DFT results

- Ca2AlTaO6 in P21/c, temperature: 1300, phases: crystal: r2SCAN meta-GGA crystal volume V at T = 1300 K from ab initio MD 11.60 Å³/atom